According to ωB97M-V/SMD//B3LYP-D4, the second TS in the aqueous Ga-P bond-breaking reaction between HF and the Ga(OH)₂(H₂O)-PH₂ cluster model of GaP (no further explicit waters, etchant at 1 mol/L, a path on which the metal first binds the new group; at this point: 2 H transfers) has a Ga-P WBO (bond to leaving group) of 0.77, an IAO partial charge of the central Ga of 1.21 e and a net atomic charge of the leaving P from IAO population analysis of -0.03 e.